{"formula": "CdZnSn2Sb4", "sg": "I-4", "case": "carbon interstitial defect", "xc": "r2SCAN+rVV10, against HSE06's band edges", "defect's donor level, below the conduction-band bottom [eV]": 0.26, "defect's deepest level, from the nearer band edge [eV]": 0.09}
{"formula": "Cd2ZnTe3", "sg": "Cc", "case": "vanadium at the cadmium position", "xc": "r2SCAN+rVV10, against HSE06's band edges", "defect's donor level, below the conduction-band bottom [eV]": 0.97, "defect's deepest level, from the nearer band edge [eV]": 0.79}